{"formula": "HfPbGeSiO8", "sg": "P-1", "xc": "PBE0@PBE", "computed band gap [eV]": 3.6}
{"formula": "hexagonal molybdenum(IV) telluride", "xc": "rev-vdW-DF2", "electron effective mass [electron masses]": 0.49}
{"formula": "zinc-blende SnGe (1 1 0) surface", "case": "8.7 Å thick hydrogen-passivated film", "xc": "MACE-MPA-0 (machine-learned potential)", "surface energy relative to the bulk and H2 molecules [J/m²]": 0.374}
{"formula": "HfSi5N8", "sg": "Pm, No. 6", "case": "cerium atom occupying a silicon lattice site (Ce_Si) (site 5 of 5), site fraction 1/15", "xc": "r2SCAN meta-GGA", "remark": "doubtful: it includes the strain energy of another functional's geometry", "substitution energy [eV]": 1.9}
{"formula": "GeIBr", "case": "sheet", "xc": "HSE06 hybrid DFT", "ionization energy [eV]": 6.4}
{"formula": "Y2Sc3InN6", "sg": "Pm, No. 6", "xc": "GGA-PBE", "electron effective mass [electron masses]": 0.50}
{"formula": "wurtzite cadmium monosulfide (11-20) surface", "case": "6.3 Å thick film", "xc": "DFT-LDA", "surface energy [J/m²]": 0.6}
{"formula": "B2 LaMg", "xc": "PET-MAD-S 1.6 (machine-learned potential)", "longitudinal speed of sound in a polycrystal [km/s]": 3.584, "transverse speed of sound in a polycrystal [km/s]": 1.951, "elastic Debye temperature [K]": 205.0}
{"formula": "TiSnO4 (1 0 0) surface", "sg": "Pmn21, No. 31", "case": "7.7 Å thick film", "xc": "PBEsol+U", "ionization energy [eV]": 6.0}
{"formula": "Hf6C5", "sg": "C2/m, No. 12", "case": "neutral missing hafnium atom (v_Hf) (site 2 of 2), 33-atom cell, C-rich growth conditions", "xc": "r2SCAN meta-GGA", "formation energy [eV]": 5.0}
{"formula": "ordered chalcopyrite zinc tin diphosphide", "xc": "rev-vdW-DF2", "highest zone-centre vibration of the computed cell [cm⁻¹]": 334.9}
{"formula": "Y2Sc2InN5 (1 0 0) surface", "sg": "C2/m, No. 12", "case": "4.8 Å thick film", "xc": "HSE06 hybrid DFT", "computed band gap [eV]": 0.0}